Simulation summary

According to HSE06, a sheet of MnBi2Se2Te2 has a CBM depth below vacuum of 4.43 eV.

According to r²SCAN, a sheet of ReNbS2Te2 (remark: doubtful) has a CBM depth below vacuum of 3.55 eV.

According to PBE, a sheet of MoWS4 has a CBM depth below vacuum of 3.99 eV.

According to PBEsol, a sheet of GeBi2Te4 (uniaxial ε = +1% along the shortest lattice translation) (remark: doubtful) has a CBM depth below vacuum of 4.43 eV.

According to optB88-vdW, a sheet of GeSb2S4 (biaxial in-plane strain ε = +1%) (remark: doubtful) has a CBM depth below vacuum of 5.21 eV.

At the rSCAN level, a sheet of molybdenum disulfide shows a CBM depth below vacuum of 4.51 eV.

At the HSE06 level, a sheet of InTe (+0.5% biaxial strain in its plane) shows a CBM depth below vacuum of 3.90 eV.

At the HSE06 level, a sheet of SnSb2Te4 shows a CBM depth below vacuum of 4.18 eV.

At the PBE level, a sheet of BiSbTe3 shows a CBM depth below vacuum of 4.45 eV.

At the PBEsol level, a sheet of Ge2Bi3SbTe8 (biaxial in-plane strain ε = -1.5%) shows a CBM depth below vacuum of 3.98 eV.

At the r²SCAN level, a sheet of SnPtS4 (in the SnPtSe4 lattice) shows a CBM depth below vacuum of 5.04 eV.

According to PBEsol, a sheet of ZrSnS4 (uniaxially strained in-plane by +2.4%, normal to a shortest lattice vector, remaining dimensions unchanged) has a CBM depth below vacuum of 6.34 eV.